Computed values

- CdZn7S6Se2 (space group P3m1, trigonal): r2SCAN+D3(BJ) calculated smallest direct gap 1.883 eV
- CaRuPb2O6 (space group R3, rhombohedral), R3 order with 43% unlike pairs: r2SCAN density of states within about 0.4 eV of the Fermi level 0.174 states/eV per atom, spin polarisation near the Fermi level 57.45 %, largest spin moment on one atom 1.459 μB, energy relative to the R-3 order with 57% unlike pairs 32.93 meV/atom
- PtPd2Cu9 (space group P4/mmm, tetragonal): PET-OMat-S (machine-learned potential) (remark: without LO-TO splitting) highest zone-center phonon 231 cm⁻¹
- TiNb2Si2 (space group P4/mbm, tetragonal): optB86b-vdW calculated band gap 0.0 eV
- GeSiO4 (space group P-421m), +0.8% biaxial strain in the (001) plane: PBEsol hole mass (harmonic mean over directions) 1.304 m_e, energy relative to the unstrained cell 1.339 meV/atom, mean in-plane stress, positive in tension 3.388 GPa
- Co4IrRhSi2 (space group P-4m2, tetragonal): HSE06 (remark: doubtful: it relaxed to a cell whose proportions differ from the given one's by over 8%) calculated band gap 0.0 eV
- ScNi4Co (space group F-43m, cubic): SevenNet-l3i5 (machine-learned potential) bulk modulus 176 GPa
- EuCo4Sb3 (space group P4/mmm, tetragonal): PBEsol formation energy -0.2 eV per atom
- Sr5PbS6 (space group P-31m, trigonal): r2SCAN0 volume 28 Å³ per atom
- Li2GeSe3 (space group Cm, monoclinic): MACE-MPA-0 (machine-learned potential) (remark: without LO-TO splitting) highest zone-center phonon 451 cm⁻¹
- cobalt mononitride (CoN) (space group P63mc, hexagonal): RPA@r2SCAN energy relative to the zinc blende structure 18.82 meV/atom
- C6H4BrNO2 (space group P1, triclinic), at 2 GPa: r2SCAN+D3(BJ) electron effective mass 3.32 electron masses